First-principles data

At the binary-encounter-Bethe (BEB) theory on G0W0 levels//ωB97X-D3(BJ) level, gaseous CoCl2 (name: cobalt dichloride) (remark: not checked against measurements) shows a total electron-impact ionization cross section at 12 eV of 0.0323 Å², a total electron-impact ionization cross section at 15 eV of 1.29 Å², a total electron-impact ionization cross section at 20 eV of 3.58 Å², a total electron-impact ionization cross section at 30 eV of 6.60 Å², a total electron-impact ionization cross section at 50 eV of 9.11 Å² and a total electron-impact ionization cross section at 70 eV of 9.69 Å². At the binary-encounter-Bethe (BEB) theory on Hartree-Fock orbitals with an ωB97M-V threshold level, gaseous NiCl2(OH2) (name: aquadichloronickel) (remark: not checked against measurements) shows a total electron-impact ionization cross section at 12 eV of 0.106 Å². According to binary-encounter-Bethe (BEB) theory on G0W0 levels//ωB97X-D3(BJ), gaseous CrO2(OH)(OtBu) (name: (tert-butoxo)(hydroxo)dioxochromium) (remark: not checked against measurements) has a total electron-impact ionization cross section at 12 eV of 0.163 Å², a total electron-impact ionization cross section at 15 eV of 1.67 Å², a total electron-impact ionization cross section at 20 eV of 6.01 Å², a total electron-impact ionization cross section at 30 eV of 12.6 Å², a total electron-impact ionization cross section at 50 eV of 18.9 Å² and a total electron-impact ionization cross section at 70 eV of 20.7 Å². According to binary-encounter-Bethe (BEB) theory on G0W0 levels//ωB97X-D3(BJ), gaseous SnH3(vinyl) (name: trihydrido(vinyl)tin) (remark: not checked against measurements) has a total electron-impact ionization cross section at 12 eV of 0.412 Å², a total electron-impact ionization cross section at 15 eV of 2.01 Å², a total electron-impact ionization cross section at 20 eV of 4.65 Å², a total electron-impact ionization cross section at 30 eV of 8.13 Å², a total electron-impact ionization cross section at 50 eV of 10.4 Å² and a total electron-impact ionization cross section at 70 eV of 10.6 Å². According to binary-encounter-Bethe (BEB) theory on G0W0 levels//ωB97X-D3(BJ), gaseous Fe(OAc)3 (name: tris(acetato)iron) (remark: not checked against measurements) has a total electron-impact ionization cross section at 12 eV of 0.306 Å², a total electron-impact ionization cross section at 15 eV of 2.04 Å², a total electron-impact ionization cross section at 20 eV of 6.99 Å², a total electron-impact ionization cross section at 30 eV of 15.2 Å², a total electron-impact ionization cross section at 50 eV of 23.1 Å² and a total electron-impact ionization cross section at 70 eV of 25.7 Å². According to binary-encounter-Bethe (BEB) theory on G0W0 levels//ωB97X-D3(BJ), gaseous CoH2 (name: cobalt dihydride) (remark: not checked against measurements) has a total electron-impact ionization cross section at 12 eV of 0.359 Å², a total electron-impact ionization cross section at 15 eV of 1.14 Å², a total electron-impact ionization cross section at 20 eV of 2.31 Å², a total electron-impact ionization cross section at 30 eV of 3.67 Å², a total electron-impact ionization cross section at 50 eV of 4.61 Å² and a total electron-impact ionization cross section at 70 eV of 4.77 Å². According to binary-encounter-Bethe (BEB) theory on G0W0 levels//ωB97X-D3(BJ), gaseous ZrF4(SMe2) (name: (dimethyl sulfide)tetrafluorozirconium) (remark: not checked against measurements) has a total electron-impact ionization cross section at 12 eV of 0.204 Å², a total electron-impact ionization cross section at 15 eV of 0.950 Å², a total electron-impact ionization cross section at 20 eV of 4.42 Å², a total electron-impact ionization cross section at 30 eV of 10.1 Å², a total electron-impact ionization cross section at 50 eV of 15.5 Å² and a total electron-impact ionization cross section at 70 eV of 17.3 Å². At the binary-encounter-Bethe (BEB) theory on G0W0 levels//ωB97X-D3(BJ) level, gaseous Ta(tBu)F4 (name: (tert-butyl)tetrafluorotantalum) (remark: not checked against measurements) shows a total electron-impact ionization cross section at 12 eV of 0.178 Å², a total electron-impact ionization cross section at 15 eV of 1.03 Å², a total electron-impact ionization cross section at 20 eV of 4.76 Å², a total electron-impact ionization cross section at 30 eV of 11.1 Å², a total electron-impact ionization cross section at 50 eV of 17.0 Å² and a total electron-impact ionization cross section at 70 eV of 19.0 Å². According to binary-encounter-Bethe (BEB) theory on G0W0 levels//ωB97X-D3(BJ), gaseous BMe2(NSi2H6) (name: (disilylamino)dimethylborane) (remark: not checked against measurements) has a total electron-impact ionization cross section at 12 eV of 0.293 Å², a total electron-impact ionization cross section at 15 eV of 2.36 Å², a total electron-impact ionization cross section at 20 eV of 7.12 Å², a total electron-impact ionization cross section at 30 eV of 13.6 Å², a total electron-impact ionization cross section at 50 eV of 18.3 Å² and a total electron-impact ionization cross section at 70 eV of 19.0 Å². According to binary-encounter-Bethe (BEB) theory on G0W0 levels//ωB97X-D3(BJ), gaseous SiFCl (name: chlorofluorosilylene) (remark: not checked against measurements) has a total electron-impact ionization cross section at 12 eV of 0.197 Å², a total electron-impact ionization cross section at 15 eV of 1.01 Å², a total electron-impact ionization cross section at 20 eV of 2.66 Å², a total electron-impact ionization cross section at 30 eV of 5.05 Å², a total electron-impact ionization cross section at 50 eV of 6.98 Å² and a total electron-impact ionization cross section at 70 eV of 7.40 Å². According to binary-encounter-Bethe (BEB) theory on G0W0 levels//ωB97X-D3(BJ), gaseous WSCl4 (name: tetrachlorosulfidotungsten) (remark: not checked against measurements) has a total electron-impact ionization cross section at 12 eV of 0.471 Å², a total electron-impact ionization cross section at 15 eV of 3.36 Å², a total electron-impact ionization cross section at 20 eV of 9.02 Å², a total electron-impact ionization cross section at 30 eV of 16.1 Å², a total electron-impact ionization cross section at 50 eV of 21.4 Å² and a total electron-impact ionization cross section at 70 eV of 22.1 Å². At the binary-encounter-Bethe (BEB) theory on G0W0 levels//ωB97X-D3(BJ) level, gaseous Zn(NCO)2 (name: bis(isocyanato)zinc) (remark: not checked against measurements) shows a total electron-impact ionization cross section at 12 eV of 0.169 Å², a total electron-impact ionization cross section at 15 eV of 0.994 Å², a total electron-impact ionization cross section at 20 eV of 2.97 Å², a total electron-impact ionization cross section at 30 eV of 6.46 Å², a total electron-impact ionization cross section at 50 eV of 10.0 Å² and a total electron-impact ionization cross section at 70 eV of 11.3 Å². At the binary-encounter-Bethe (BEB) theory on G0W0 levels//ωB97X-D3(BJ) level, gaseous NbBr5 (name: niobium pentabromide) (remark: not checked against measurements) shows a total electron-impact ionization cross section at 12 eV of 1.45 Å², a total electron-impact ionization cross section at 15 eV of 6.09 Å², a total electron-impact ionization cross section at 20 eV of 13.0 Å², a total electron-impact ionization cross section at 30 eV of 20.9 Å², a total electron-impact ionization cross section at 50 eV of 25.9 Å² and a total electron-impact ionization cross section at 70 eV of 26.1 Å². According to binary-encounter-Bethe (BEB) theory on G0W0 levels//ωB97X-D3(BJ), gaseous [ZnCl2]2 (name: zinc dichloride dimer) (remark: not checked against measurements) has a total electron-impact ionization cross section at 12 eV of 0.136 Å², a total electron-impact ionization cross section at 15 eV of 2.05 Å², a total electron-impact ionization cross section at 20 eV of 5.96 Å², a total electron-impact ionization cross section at 30 eV of 11.6 Å², a total electron-impact ionization cross section at 50 eV of 16.5 Å² and a total electron-impact ionization cross section at 70 eV of 17.7 Å². According to binary-encounter-Bethe (BEB) theory on G0W0 levels//ωB97X-D3(BJ), gaseous AlH2(nPr) (name: dihydrido(propyl)aluminium) (remark: not checked against measurements) has a total electron-impact ionization cross section at 12 eV of 0.429 Å², a total electron-impact ionization cross section at 15 eV of 2.04 Å², a total electron-impact ionization cross section at 20 eV of 5.32 Å², a total electron-impact ionization cross section at 30 eV of 9.68 Å², a total electron-impact ionization cross section at 50 eV of 12.7 Å² and a total electron-impact ionization cross section at 70 eV of 13.1 Å². According to binary-encounter-Bethe (BEB) theory on G0W0 levels//ωB97X-D3(BJ), gaseous RhOCl (name: chlorooxorhodium) (remark: not checked against measurements) has a total electron-impact ionization cross section at 12 eV of 0.376 Å², a total electron-impact ionization cross section at 15 eV of 1.68 Å², a total electron-impact ionization cross section at 20 eV of 4.01 Å², a total electron-impact ionization cross section at 30 eV of 7.11 Å², a total electron-impact ionization cross section at 50 eV of 9.74 Å² and a total electron-impact ionization cross section at 70 eV of 10.4 Å². At the binary-encounter-Bethe (BEB) theory on G0W0 levels//ωB97X-D3(BJ) level, gaseous TaCpCl4 (name: tetrachloro(cyclopentadienyl)tantalum) (remark: not checked against measurements) shows a total electron-impact ionization cross section at 12 eV of 1.20 Å², a total electron-impact ionization cross section at 15 eV of 5.13 Å², a total electron-impact ionization cross section at 20 eV of 12.2 Å², a total electron-impact ionization cross section at 30 eV of 21.7 Å², a total electron-impact ionization cross section at 50 eV of 28.9 Å² and a total electron-impact ionization cross section at 70 eV of 30.1 Å². At the binary-encounter-Bethe (BEB) theory on Hartree-Fock orbitals with an ωB97M-V threshold level, gaseous NHtBu (name: tert-butylaminyl radical) (remark: not checked against measurements; its ionization threshold is unsure) shows a total electron-impact ionization cross section at 12 eV of 0.173 Å². At the binary-encounter-Bethe (BEB) theory on G0W0 levels//ωB97X-D3(BJ) level, gaseous TaO2I (name: iododioxotantalum) (remark: not checked against measurements) shows a total electron-impact ionization cross section at 12 eV of 0.599 Å², a total electron-impact ionization cross section at 15 eV of 2.61 Å², a total electron-impact ionization cross section at 20 eV of 5.67 Å², a total electron-impact ionization cross section at 30 eV of 9.46 Å², a total electron-impact ionization cross section at 50 eV of 12.3 Å² and a total electron-impact ionization cross section at 70 eV of 12.9 Å².